crystal, system, theory, remark, site-projected s spin magnetisation (PAW sphere) [electrons], p-electron spin moment of the atom within its PAW sphere [electrons], d-projected spin population within the atomic PAW sphere [electrons]
amorphous InGaZnO4 of low density (4.75 g/cm³), "Zn atom (neighbours O at 1.92, 1.97 and 2.01 Å; nearest metal In at 2.77 Å; 5.1 Å from the defect) at an O vacancy (charge +1; the missing O was bonded to 2 In, 1 Ga and 1 Zn; nearest metals Ga at 1.9 Å, Zn at 2.4 Å, In at 2.7 Å, In at 2.8 Å and Zn at 3.4 Å)", HSE06 on r²SCAN geometries, a learned potential made the glass; this form is never the stable one in HSE06, 0.057, 0.056, 0.008